Relaxed structures from a DFT study of Ga on Ge's site next to interstitial Li in Ge (Fd-3m)

They can include metastable forms and reference structures, such as a clean host or a free molecule. Learned potentials proposed many of the starting structures, and made any amorphous part.

A periodic cell (GaGe255Li), relaxed in HSE06:
257
Lattice="-11.372 11.372 11.372 11.372 -11.372 11.372 11.372 11.372 -11.372" pbc="T T T"
Ge 8.528 8.526 -8.528
Ge 11.359 11.371 -8.526
Ge 8.486 14.151 -8.486
Ge 12.792 7.109 -7.11
Ge 9.954 9.941 -7.105
Ge 7.064 12.759 -7.065
Ge 8.528 5.684 -5.685
Ge 5.684 8.525 -5.685
Ge 11.371 8.523 -5.682
Ge 8.535 11.358 -5.676
Ge 5.669 14.22 -5.669
Ge 7.106 4.264 -4.264
Ge 12.793 4.265 -4.265
Ge 4.263 7.104 -4.263
Ge 9.95 7.103 -4.262
Ge 15.63 7.11 -4.271
Ge 7.104 9.944 -4.259
Ge 4.254 12.79 -4.255
Ge 4.264 18.477 -4.264
Ge 17.048 5.679 -2.857
Ge 8.527 2.842 -2.843
Ge 14.215 2.842 -2.844
Ge 5.682 5.682 -2.839
Ge 11.371 5.683 -2.841
Ge 2.842 8.526 -2.842
Ge 8.529 8.524 -2.84
Ge 14.212 8.53 -2.844
Ge 5.685 11.37 -2.84
Ge 2.838 14.216 -2.838
Ge 7.105 1.421 -1.422
Ge 12.793 1.424 -1.419
Ge 4.256 4.261 -1.42
Ge 9.949 4.263 -1.421
Ge 15.635 4.264 -1.421
Ge 1.424 7.098 -1.425
Ge 7.106 7.104 -1.421
Ge 12.791 7.108 -1.422
Ge 4.264 9.948 -1.421
Ge 9.95 9.95 -1.422
Ge 1.419 12.793 -1.419
Ge 7.107 12.792 -1.42
Ge 4.264 15.636 -1.42
Ge 1.421 18.481 -1.422
Ga 0.068 2.774 -0.068
Ge 8.527 0 0
Ge 14.215 -0.001 -0.001
Ge 19.898 -0.001 0.013
Ge 5.682 2.842 0
Ge 11.37 2.842 0
Ge 17.059 2.835 -0.008
Ge 2.844 5.688 0.013
Ge 8.528 5.685 0.001
Ge 14.212 5.685 -0.001
Ge 0.007 8.527 -0.008
Ge 5.691 8.533 0.001
Ge 11.371 8.529 0
Ge 2.844 11.372 -0.001
Ge 8.531 11.373 0.001
Ge 0 14.216 0
Ge 5.686 14.215 0.001
Ge 2.842 17.06 0
Ge 0 19.904 0
Ge 1.42 -1.414 1.418
Ge 7.106 -1.421 1.421
Ge 12.793 -1.422 1.422
Ge -1.409 1.419 1.408
Ge 4.256 1.422 1.418
Ge 9.949 1.422 1.42
Ge 15.635 1.422 1.421
Li -1.374 4.216 1.374
Ge 1.423 4.251 1.408
Ge 7.105 4.263 1.42
Ge 12.792 4.262 1.42
Ge 18.47 4.264 1.421
Ge -1.422 7.116 1.421
Ge 4.273 7.109 1.417
Ge 9.949 7.107 1.421
Ge 15.632 7.106 1.421
Ge 1.42 9.952 1.421
Ge 7.111 9.953 1.422
Ge -1.42 12.795 1.42
Ge 4.264 12.793 1.422
Ge 1.42 15.638 1.42
Ge -1.421 18.481 1.42
Ge 2.839 -2.839 2.839
Ge 8.528 -2.842 2.842
Ge 5.682 0.003 2.839
Ge 11.371 0.001 2.84
Ge 17.048 -0.014 2.836
Ge 8.527 2.843 2.842
Ge 14.212 2.841 2.842
Ge 2.844 2.855 2.846
Ge 5.688 5.687 2.844
Ge 11.37 5.682 2.84
Ge -2.847 8.53 2.847
Ge 2.857 8.539 2.836
Ge 8.53 8.53 2.844
Ge 14.213 8.528 2.843
Ge 0.001 11.374 2.842
Ge 5.69 11.375 2.843
Ge -2.84 14.216 2.84
Ge 2.841 14.215 2.84
Ge -0.001 17.059 2.842
Ge 0.064 5.729 2.886
Ge 12.792 -4.267 4.266
Ge 4.263 -1.421 4.261
Ge 9.95 -1.419 4.261
Ge 15.63 -1.428 4.267
Ge 1.424 1.418 4.256
Ge 7.106 1.422 4.262
Ge 12.791 1.42 4.265
Ge -1.422 4.264 4.274
Ge 4.273 4.26 4.267
Ge 9.949 4.264 4.264
Ge 15.632 4.263 4.263
Ge -4.268 7.11 4.267
Ge 7.109 7.108 4.265
Ge 12.792 7.101 4.258
Ge 1.455 7.15 4.307
Ge -1.421 9.954 4.263
Ge 4.27 9.956 4.267
Ge 9.95 9.951 4.266
Ge -4.259 12.795 4.258
Ge 1.422 12.795 4.265
Ge 7.11 12.794 4.266
Ge -1.422 15.637 4.264
Ge 4.261 15.636 4.261
Ge -4.265 18.477 4.265
Ge 8.528 -5.685 5.683
Ge 14.211 -5.69 5.69
Ge 5.684 -2.842 5.682
Ge 11.371 -2.839 5.68
Ge 2.842 0 5.684
Ge 8.529 0.003 5.682
Ge 14.212 -0.002 5.687
Ge 0.007 2.835 5.685
Ge 5.691 2.844 5.69
Ge 11.371 2.843 5.686
Ge -2.847 5.689 5.688
Ge 2.857 5.679 5.696
Ge 8.53 5.686 5.687
Ge 14.213 5.686 5.686
Ge -5.689 8.531 5.688
Ge -0.006 8.546 5.703
Ge 5.689 8.53 5.687
Ge 11.372 8.52 5.677
Ge -2.843 11.373 5.686
Ge 2.844 11.374 5.687
Ge 8.532 11.375 5.69
Ge -5.678 14.214 5.677
Ge -0.001 14.215 5.686
Ge 5.681 14.215 5.68
Ge 2.839 17.057 5.682
Ge 12.792 -7.111 7.115
Ge 9.954 -4.262 7.098
Ge 1.42 -1.422 7.105
Ge 7.104 -1.416 7.101
Ge 12.792 -1.424 7.108
Ge -1.422 1.422 7.109
Ge 4.264 1.422 7.105
Ge 9.95 1.421 7.107
Ge -4.264 4.263 7.112
Ge 1.42 4.264 7.109
Ge 7.111 4.264 7.11
Ge 12.792 4.264 7.108
Ge -1.421 7.106 7.112
Ge 4.27 7.11 7.113
Ge 9.95 7.109 7.108
Ge 12.793 9.937 7.094
Ge -4.263 9.95 7.108
Ge 1.424 9.96 7.117
Ge 7.11 9.951 7.109
Ge -7.094 12.794 7.094
Ge -1.422 12.795 7.108
Ge 4.266 12.794 7.108
Ge 7.105 15.632 7.098
Ge 8.526 -8.517 8.528
Ge 11.359 -5.684 8.528
Ge 8.535 -2.833 8.515
Ge 0 -0.001 8.529
Ge 5.685 0.002 8.528
Ge 11.372 0 8.528
Ge -2.843 2.841 8.531
Ge 2.844 2.842 8.529
Ge 8.531 2.843 8.531
Ge -5.686 5.686 8.53
Ge 0.001 5.685 8.531
Ge 5.69 5.685 8.532
Ge 11.372 5.688 8.529
Ge -8.528 8.528 8.527
Ge -2.843 8.528 8.53
Ge 2.844 8.53 8.532
Ge 8.532 8.533 8.533
Ge -5.685 11.37 8.527
Ge -0.002 11.377 8.534
Ge 5.688 11.372 8.53
Ge -8.515 14.2 8.515
Ge 9.963 -7.121 9.949
Ge 7.064 -4.222 9.917
Ge 4.254 -1.412 9.948
Ge 7.107 1.423 9.95
Ge -9.914 12.757 9.914
Ge 7.116 12.79 9.948
Ge 9.95 -1.42 9.951
Ge 1.419 1.424 9.95
Ge -1.42 4.262 9.952
Ge 4.264 4.265 9.95
Ge 9.951 4.266 9.951
Ge -4.259 7.101 9.952
Ge 1.422 7.107 9.952
Ge 7.11 7.109 9.951
Ge -7.094 9.936 9.951
Ge -1.422 9.951 9.952
Ge 4.266 9.95 9.951
Ge 9.953 9.958 9.952
Ge 8.486 -5.643 11.308
Ge 5.669 -2.826 11.377
Ge 2.838 0.005 11.373
Ge 8.529 0.002 11.371
Ge 0 2.842 11.373
Ge 5.686 2.843 11.372
Ge -2.84 5.682 11.373
Ge 2.841 5.683 11.373
Ge 8.53 5.687 11.373
Ge -5.678 8.52 11.371
Ge -0.001 8.529 11.373
Ge 5.681 8.523 11.373
Ge -8.515 11.358 11.358
Ge 1.42 -1.421 12.794
Ge 7.108 -1.418 12.793
Ge -1.421 1.422 12.795
Ge 4.264 1.423 12.794
Ge -4.265 4.264 12.794
Ge 1.42 4.263 12.795
Ge 7.107 4.265 12.793
Ge -7.109 7.109 12.793
Ge -1.422 7.107 12.794
Ge 4.261 7.103 12.794
Ge 7.105 9.941 12.789
Ge 5.684 -5.682 14.219
Ge 0 0 14.217
Ge 5.686 0.001 14.215
Ge -2.842 2.844 14.216
Ge 2.842 2.842 14.217
Ge -5.688 5.686 14.214
Ge -0.001 5.685 14.216
Ge 5.684 5.684 14.216
Ge 2.839 8.524 14.215
Ge 4.264 -1.422 15.634
Ge 1.421 1.421 15.638
Ge -1.421 4.263 15.638
Ge 4.264 4.264 15.638
Ge -4.265 7.108 15.634
Ge 2.844 -0.002 17.057
Ge 0 2.842 17.062
Ge -1.419 1.422 18.487
Ge 0.014 -0.014 19.887

A periodic cell (GaGe255Li), relaxed in r2SCAN:
257
Lattice="-11.352 11.352 11.352 11.352 -11.352 11.352 11.352 11.352 -11.352" pbc="T T T"
Ge 8.512 8.511 -8.513
Ge 11.339 11.351 -8.512
Ge 8.471 14.125 -8.472
Ge 7.094 7.092 -7.095
Ge 12.769 7.096 -7.097
Ge 9.936 9.924 -7.093
Ge 7.052 12.737 -7.052
Ge 8.512 5.674 -5.674
Ge 5.674 8.51 -5.675
Ge 11.35 8.508 -5.672
Ge 8.519 11.338 -5.666
Ge 5.658 14.195 -5.659
Ge 7.093 4.256 -4.256
Ge 12.77 4.257 -4.257
Ge 4.255 7.092 -4.256
Ge 9.932 7.091 -4.254
Ge 15.602 7.097 -4.263
Ge 7.091 9.926 -4.251
Ge 4.256 18.445 -4.256
Ge 4.246 12.768 -4.247
Ge 17.017 5.669 -2.852
Ge 8.511 2.837 -2.837
Ge 14.189 2.837 -2.839
Ge 5.671 5.672 -2.834
Ge 11.35 5.673 -2.836
Ge 2.836 8.511 -2.837
Ge 8.513 8.509 -2.834
Ge 14.186 8.515 -2.839
Ge 5.674 11.35 -2.835
Ge 2.832 14.191 -2.833
Ge 7.092 1.419 -1.419
Ge 12.77 1.421 -1.416
Ge 4.248 4.254 -1.418
Ge 9.931 4.256 -1.418
Ge 15.606 4.257 -1.418
Ge 1.421 7.086 -1.422
Ge 7.093 7.092 -1.418
Ge 12.768 7.095 -1.42
Ge 4.256 9.93 -1.418
Ge 9.932 9.932 -1.419
Ge 1.416 12.77 -1.417
Ge 7.094 12.77 -1.417
Ge 4.256 15.609 -1.417
Ge 1.418 18.449 -1.419
Ga 0.066 2.771 -0.066
Ge 8.511 0 0
Ge 14.189 -0.001 -0.001
Ge 19.863 -0.001 0.012
Ge 5.671 2.837 0
Ge 11.35 2.837 0
Ge 17.028 2.83 -0.008
Ge 2.838 5.678 0.012
Ge 8.512 5.675 0.001
Ge 14.187 5.675 -0.001
Ge 0.007 8.513 -0.008
Ge 5.681 8.518 0.001
Ge 11.35 8.514 0.001
Ge 2.838 11.352 -0.001
Ge 8.516 11.353 0.001
Ge -0.001 14.191 0
Ge 5.675 14.19 0.001
Ge 2.837 17.03 0
Ge 0 19.869 0
Ge 1.417 -1.412 1.416
Ge 7.093 -1.419 1.419
Ge 12.77 -1.419 1.42
Ge -1.403 1.417 1.403
Ge 4.249 1.419 1.416
Ge 9.931 1.419 1.418
Ge 15.606 1.419 1.419
Li -1.375 4.212 1.375
Ge 1.42 4.24 1.403
Ge 7.092 4.255 1.418
Ge 12.768 4.255 1.418
Ge 18.435 4.256 1.419
Ge -1.419 7.106 1.419
Ge 4.265 7.097 1.415
Ge 9.931 7.094 1.419
Ge 15.604 7.094 1.418
Ge 1.418 9.934 1.419
Ge 7.098 9.935 1.419
Ge -1.418 12.772 1.417
Ge 4.256 12.771 1.42
Ge 1.417 15.61 1.418
Ge -1.419 18.448 1.418
Ge 2.834 -2.834 2.835
Ge 8.512 -2.837 2.837
Ge 5.671 0.003 2.835
Ge 11.35 0.001 2.835
Ge 17.017 -0.014 2.832
Ge 2.838 2.85 2.84
Ge 8.512 2.839 2.837
Ge 14.187 2.836 2.837
Ge 5.677 5.677 2.839
Ge 11.35 5.673 2.835
Ge -2.843 8.516 2.842
Ge 2.851 8.524 2.832
Ge 8.514 8.515 2.839
Ge 14.188 8.514 2.838
Ge 0 11.354 2.837
Ge 5.679 11.355 2.838
Ge -2.836 14.191 2.835
Ge 2.835 14.191 2.836
Ge -0.002 17.029 2.837
Ge 0.064 5.718 2.88
Ge 1.421 1.416 4.248
Ge 7.094 -4.257 4.255
Ge 12.769 -4.26 4.259
Ge 4.255 -1.418 4.254
Ge 9.932 -1.417 4.253
Ge 15.602 -1.426 4.26
Ge 7.093 1.42 4.255
Ge 12.768 1.418 4.258
Ge -1.419 4.256 4.269
Ge 4.265 4.252 4.259
Ge 9.931 4.256 4.257
Ge 15.604 4.256 4.257
Ge -4.261 7.098 4.26
Ge 1.452 7.137 4.299
Ge 7.096 7.095 4.257
Ge 12.768 7.089 4.252
Ge -1.419 9.937 4.257
Ge 4.262 9.939 4.26
Ge 9.932 9.933 4.259
Ge -4.252 12.772 4.252
Ge 1.419 12.772 4.257
Ge 7.097 12.772 4.259
Ge -1.42 15.61 4.257
Ge 4.253 15.609 4.253
Ge 8.512 -5.675 5.674
Ge 14.186 -5.68 5.68
Ge 5.674 -2.837 5.672
Ge 11.35 -2.834 5.67
Ge 2.836 0 5.674
Ge 8.513 0.003 5.672
Ge 14.186 -0.002 5.677
Ge 0.007 2.83 5.676
Ge 5.681 2.839 5.68
Ge 11.35 2.838 5.676
Ge -2.843 5.68 5.679
Ge 2.851 5.669 5.686
Ge 8.514 5.677 5.678
Ge 14.188 5.676 5.676
Ge -5.679 8.516 5.679
Ge -0.006 8.53 5.693
Ge 5.679 8.515 5.677
Ge 11.352 8.506 5.668
Ge -2.839 11.353 5.676
Ge 2.838 11.354 5.677
Ge 8.517 11.355 5.68
Ge -5.669 14.189 5.668
Ge -0.001 14.19 5.676
Ge 5.671 14.191 5.671
Ge 2.834 17.027 5.672
Ge 12.769 -7.098 7.103
Ge 9.936 -4.255 7.086
Ge 1.417 -1.419 7.093
Ge 7.091 -1.413 7.089
Ge 12.769 -1.422 7.095
Ge -1.42 1.419 7.097
Ge 4.256 1.42 7.093
Ge 9.932 1.419 7.095
Ge -4.257 4.256 7.1
Ge 1.418 4.256 7.097
Ge 7.098 4.257 7.098
Ge 12.769 4.257 7.096
Ge -1.419 7.094 7.1
Ge 4.262 7.097 7.101
Ge 9.932 7.096 7.096
Ge -4.256 9.933 7.096
Ge 1.421 9.942 7.105
Ge 7.097 9.934 7.096
Ge 12.77 9.92 7.083
Ge -7.083 12.771 7.083
Ge -1.42 12.772 7.096
Ge 4.258 12.772 7.095
Ge 7.092 15.604 7.086
Ge 8.511 -8.502 8.513
Ge 11.339 -5.674 8.513
Ge 8.519 -2.828 8.5
Ge 0 -0.001 8.514
Ge 5.674 0.003 8.513
Ge 11.352 0 8.513
Ge -2.838 2.836 8.517
Ge 2.838 2.837 8.514
Ge 8.516 2.839 8.516
Ge -5.677 5.676 8.516
Ge 0 5.675 8.517
Ge 5.679 5.676 8.518
Ge 11.351 5.678 8.515
Ge -8.513 8.513 8.513
Ge -2.839 8.513 8.516
Ge 2.838 8.515 8.517
Ge 8.517 8.518 8.518
Ge -5.676 11.35 8.513
Ge -0.002 11.357 8.519
Ge 5.677 11.352 8.515
Ge -8.502 14.175 8.502
Ge 9.949 -7.112 9.931
Ge 7.052 -4.215 9.9
Ge 4.246 -1.41 9.93
Ge 9.932 -1.418 9.933
Ge 1.416 1.421 9.933
Ge 7.094 1.42 9.932
Ge -1.418 4.255 9.935
Ge 4.256 4.257 9.933
Ge 9.933 4.258 9.934
Ge -4.252 7.089 9.935
Ge 1.419 7.095 9.935
Ge 7.097 7.096 9.934
Ge -7.083 9.92 9.934
Ge -1.42 9.933 9.935
Ge 4.258 9.933 9.934
Ge 9.935 9.94 9.934
Ge -9.902 12.739 9.901
Ge 7.103 12.768 9.93
Ge 8.471 -5.634 11.287
Ge -8.502 11.339 11.338
Ge 5.658 -2.821 11.357
Ge 2.832 0.005 11.354
Ge 8.514 0.002 11.351
Ge -0.001 2.838 11.354
Ge 5.675 2.838 11.353
Ge -2.836 5.672 11.353
Ge 2.835 5.673 11.353
Ge 8.514 5.677 11.353
Ge -5.669 8.506 11.351
Ge -0.001 8.514 11.353
Ge 5.671 8.508 11.353
Ge 1.417 -1.419 12.771
Ge 7.095 -1.415 12.77
Ge -1.419 1.419 12.773
Ge 4.255 1.42 12.771
Ge -4.258 4.256 12.772
Ge 1.417 4.256 12.772
Ge 7.094 4.258 12.771
Ge -7.096 7.096 12.771
Ge -1.419 7.094 12.772
Ge 4.254 7.091 12.771
Ge 7.092 9.924 12.767
Ge 5.673 -5.672 14.194
Ge -0.001 0 14.192
Ge 5.675 0.001 14.19
Ge -2.838 2.839 14.191
Ge 2.837 2.838 14.192
Ge -5.678 5.676 14.189
Ge -0.002 5.675 14.191
Ge 5.674 5.674 14.191
Ge 2.834 8.509 14.19
Ge 4.256 -1.419 15.607
Ge 1.418 1.419 15.611
Ge -1.419 4.256 15.611
Ge 4.256 4.257 15.611
Ge 2.839 -0.002 17.027
Ge 0 2.837 17.032
Ge -1.417 1.42 18.455
Ge 0.014 -0.013 19.854
